Simulation summary

Q: What does DFT (r2SCAN) give for Sr$_{2}$MgPd$_{2}$Zn (Ibam, no. 72)?
A: The imaginary part of the dielectric constant due to interband transitions at 0.5 eV is 69, the imaginary part of the dielectric constant due to interband transitions at 0.75 eV is 37, the imaginary part of the dielectric constant due to interband transitions at 1 eV is 34, the imaginary part of the dielectric constant due to interband transitions at 1.25 eV is 34, the imaginary part of the dielectric constant due to interband transitions at 1.5 eV is 23 and the imaginary part of the dielectric constant due to interband transitions at 2 eV is 9.4.

Q: What does DFT (r2SCAN) give for Ag$_{4}$Au$_{5}$Al (P4/mmm, no. 123)?
A: The imaginary part of the dielectric constant due to interband transitions at 3 eV is 5.2 and the imaginary part of the dielectric constant due to interband transitions at 5 eV is 4.1.

Q: What does DFT (r2SCAN) give for TiNbGa2 (Amm2)?
A: The imaginary part of the dielectric constant due to interband transitions at 0.5 eV is 30, the imaginary part of the dielectric constant due to interband transitions at 0.75 eV is 29, the imaginary part of the dielectric constant due to interband transitions at 1 eV is 26, the imaginary part of the dielectric constant due to interband transitions at 1.25 eV is 27, the imaginary part of the dielectric constant due to interband transitions at 1.5 eV is 23 and the imaginary part of the dielectric constant due to interband transitions at 2 eV is 19.

Task: estimate the DFT (r2SCAN) result for YPd (Pnma, no. 62).
Answer: imaginary part of the dielectric constant due to interband transitions at 0.5 eV 45, imaginary part of the dielectric constant due to interband transitions at 0.75 eV 46, imaginary part of the dielectric constant due to interband transitions at 1 eV 35, imaginary part of the dielectric constant due to interband transitions at 1.25 eV 25, imaginary part of the dielectric constant due to interband transitions at 1.5 eV 19 and imaginary part of the dielectric constant due to interband transitions at 2 eV 14

Task: estimate the DFT (r2SCAN) result for Ca$_{2}$YZn$_{9}$ (R-3m, no. 166).
Answer: imaginary part of the dielectric constant due to interband transitions at 3 eV 10 and imaginary part of the dielectric constant due to interband transitions at 5 eV 6.7

Task: estimate the DFT (r2SCAN) result for Ti$_{2}$CBi (R-3m, no. 166).
Answer: imaginary part of the dielectric constant due to interband transitions at 0.5 eV 67, imaginary part of the dielectric constant due to interband transitions at 0.75 eV 41, imaginary part of the dielectric constant due to interband transitions at 1 eV 28, imaginary part of the dielectric constant due to interband transitions at 1.25 eV 21, imaginary part of the dielectric constant due to interband transitions at 1.5 eV 22 and imaginary part of the dielectric constant due to interband transitions at 2 eV 20

Task: estimate the r2SCAN+rVV10 result for Cs$_{2}$Hg$_{2}$SnBr$_{4}$ (I4/mmm, no. 139).
Answer: imaginary part of the dielectric constant due to interband transitions at 0.5 eV 62, imaginary part of the dielectric constant due to interband transitions at 0.75 eV 7.3, imaginary part of the dielectric constant due to interband transitions at 1 eV 1.9, imaginary part of the dielectric constant due to interband transitions at 1.25 eV 0.71, imaginary part of the dielectric constant due to interband transitions at 1.5 eV 0.31 and imaginary part of the dielectric constant due to interband transitions at 2 eV 0.24

Q: What does r2SCAN+rVV10 give for SrAu2Sb2 (P21/m)?
A: The imaginary part of the dielectric constant due to interband transitions at 3 eV is 15 and the imaginary part of the dielectric constant due to interband transitions at 5 eV is 6.5.

Task: estimate the DFT (r2SCAN) result for CaY$_{2}$S$_{3}$ (P-3m1, no. 164).
Answer: imaginary part of the dielectric constant due to interband transitions at 0.5 eV 21, imaginary part of the dielectric constant due to interband transitions at 0.75 eV 4.9, imaginary part of the dielectric constant due to interband transitions at 1 eV 4.7, imaginary part of the dielectric constant due to interband transitions at 1.25 eV 33, imaginary part of the dielectric constant due to interband transitions at 1.5 eV 12 and imaginary part of the dielectric constant due to interband transitions at 2 eV 3.4

Q: What does DFT (r2SCAN) give for BaLa$_{5}$In$_{4}$ (P4/mmm, no. 123)?
A: The imaginary part of the dielectric constant due to interband transitions at 0.5 eV is 47, the imaginary part of the dielectric constant due to interband transitions at 0.75 eV is 51, the imaginary part of the dielectric constant due to interband transitions at 1 eV is 55, the imaginary part of the dielectric constant due to interband transitions at 1.25 eV is 43, the imaginary part of the dielectric constant due to interband transitions at 1.5 eV is 27 and the imaginary part of the dielectric constant due to interband transitions at 2 eV is 16.

Q: What does DFT (r2SCAN) give for La2PdCuZn4 (Amm2)?
A: The imaginary part of the dielectric constant due to interband transitions at 0.5 eV is 82, the imaginary part of the dielectric constant due to interband transitions at 0.75 eV is 46, the imaginary part of the dielectric constant due to interband transitions at 1 eV is 33, the imaginary part of the dielectric constant due to interband transitions at 1.25 eV is 28, the imaginary part of the dielectric constant due to interband transitions at 1.5 eV is 22 and the imaginary part of the dielectric constant due to interband transitions at 2 eV is 25.

Q: What does DFT (r2SCAN) give for Sr$_{2}$CaAu$_{6}$ (P6/mmm, no. 191)?
A: The imaginary part of the dielectric constant due to interband transitions at 0.5 eV is 32, the imaginary part of the dielectric constant due to interband transitions at 0.75 eV is 6.7, the imaginary part of the dielectric constant due to interband transitions at 1 eV is 3.0, the imaginary part of the dielectric constant due to interband transitions at 1.25 eV is 2.9, the imaginary part of the dielectric constant due to interband transitions at 1.5 eV is 10 and the imaginary part of the dielectric constant due to interband transitions at 2 eV is 11.

Q: What does DFT (r2SCAN) give for HoMg$_{2}$Cu$_{9}$ (P6$_{3}$/mmc, no. 194)?
A: The imaginary part of the dielectric constant due to interband transitions at 0.5 eV is 162, the imaginary part of the dielectric constant due to interband transitions at 0.75 eV is 77, the imaginary part of the dielectric constant due to interband transitions at 1 eV is 40, the imaginary part of the dielectric constant due to interband transitions at 1.25 eV is 21, the imaginary part of the dielectric constant due to interband transitions at 1.5 eV is 12 and the imaginary part of the dielectric constant due to interband transitions at 2 eV is 8.1.

Task: estimate the DFT (r2SCAN) result for La$_{3}$Zn$_{3}$Al$_{2}$ (Cmcm, no. 63).
Answer: imaginary part of the dielectric constant due to interband transitions at 0.5 eV 65, imaginary part of the dielectric constant due to interband transitions at 0.75 eV 50, imaginary part of the dielectric constant due to interband transitions at 1 eV 40, imaginary part of the dielectric constant due to interband transitions at 1.25 eV 32, imaginary part of the dielectric constant due to interband transitions at 1.5 eV 28 and imaginary part of the dielectric constant due to interband transitions at 2 eV 25

Task: estimate the DFT (r2SCAN) result for TiV2Cu (P4mm).
Answer: imaginary part of the dielectric constant due to interband transitions at 0.5 eV 73, imaginary part of the dielectric constant due to interband transitions at 0.75 eV 57, imaginary part of the dielectric constant due to interband transitions at 1 eV 43, imaginary part of the dielectric constant due to interband transitions at 1.25 eV 33, imaginary part of the dielectric constant due to interband transitions at 1.5 eV 31 and imaginary part of the dielectric constant due to interband transitions at 2 eV 26

Task: estimate the DFT (r2SCAN) result for Mg$_{2}$Au$_{2}$Sn (P4/mbm, no. 127).
Answer: imaginary part of the dielectric constant due to interband transitions at 3 eV 7.5 and imaginary part of the dielectric constant due to interband transitions at 5 eV 3.3

Q: What does DFT (r2SCAN) give for Sc4InC2As (P-6m2)?
A: The imaginary part of the dielectric constant due to interband transitions at 0.5 eV is 4.5, the imaginary part of the dielectric constant due to interband transitions at 0.75 eV is 9.2, the imaginary part of the dielectric constant due to interband transitions at 1 eV is 19, the imaginary part of the dielectric constant due to interband transitions at 1.25 eV is 17, the imaginary part of the dielectric constant due to interband transitions at 1.5 eV is 15 and the imaginary part of the dielectric constant due to interband transitions at 2 eV is 13.

Q: What does DFT (r2SCAN) give for W$_{2}$Ni$_{6}$Ru (C2/m, no. 12)?
A: The imaginary part of the dielectric constant due to interband transitions at 0.5 eV is 103, the imaginary part of the dielectric constant due to interband transitions at 0.75 eV is 72, the imaginary part of the dielectric constant due to interband transitions at 1 eV is 61, the imaginary part of the dielectric constant due to interband transitions at 1.25 eV is 48, the imaginary part of the dielectric constant due to interband transitions at 1.5 eV is 43 and the imaginary part of the dielectric constant due to interband transitions at 2 eV is 39.

Task: estimate the r2SCAN+U result for Cu3ZnCo4O12 (Im-3).
Answer: imaginary part of the dielectric constant due to interband transitions at 0.5 eV 1.1, imaginary part of the dielectric constant due to interband transitions at 0.75 eV 0.79, imaginary part of the dielectric constant due to interband transitions at 1 eV 1.1, imaginary part of the dielectric constant due to interband transitions at 1.25 eV 3.2, imaginary part of the dielectric constant due to interband transitions at 1.5 eV 3.8 and imaginary part of the dielectric constant due to interband transitions at 2 eV 5.6

Q: What does DFT (r2SCAN) give for ZrCo4Pd (F-43m)?
A: The imaginary part of the dielectric constant due to interband transitions at 3 eV is 18 and the imaginary part of the dielectric constant due to interband transitions at 5 eV is 9.3.

Task: estimate the DFT (r2SCAN) result for Sc4SnC2Sb (P-6m2).
Answer: imaginary part of the dielectric constant due to interband transitions at 0.5 eV 7.3, imaginary part of the dielectric constant due to interband transitions at 0.75 eV 36, imaginary part of the dielectric constant due to interband transitions at 1 eV 20, imaginary part of the dielectric constant due to interband transitions at 1.25 eV 22, imaginary part of the dielectric constant due to interband transitions at 1.5 eV 17 and imaginary part of the dielectric constant due to interband transitions at 2 eV 16

Task: estimate the r2SCAN+rVV10 result for Ta$_{2}$PdSe$_{4}$S$_{2}$ (C2/m, no. 12).
Answer: imaginary part of the dielectric constant due to interband transitions at 0.5 eV 2.8, imaginary part of the dielectric constant due to interband transitions at 0.75 eV 2.6, imaginary part of the dielectric constant due to interband transitions at 1 eV 8.9, imaginary part of the dielectric constant due to interband transitions at 1.25 eV 5.2, imaginary part of the dielectric constant due to interband transitions at 1.5 eV 3.9 and imaginary part of the dielectric constant due to interband transitions at 2 eV 7.1

Task: estimate the DFT (r2SCAN) result for K$_{3}$Li$_{2}$AlF$_{9}$ (P-3m1, no. 164).
Answer: imaginary part of the dielectric constant due to interband transitions at 0.5 eV 7.6, imaginary part of the dielectric constant due to interband transitions at 0.75 eV 2.7, imaginary part of the dielectric constant due to interband transitions at 1 eV 0.78, imaginary part of the dielectric constant due to interband transitions at 1.25 eV 0.35, imaginary part of the dielectric constant due to interband transitions at 1.5 eV 0.18 and imaginary part of the dielectric constant due to interband transitions at 2 eV 0.03

Q: What does DFT (r2SCAN) give for BaPd$_{4}$SnP$_{2}$ (P4/mmm, no. 123)?
A: The imaginary part of the dielectric constant due to interband transitions at 3 eV is 7.6 and the imaginary part of the dielectric constant due to interband transitions at 5 eV is 5.2.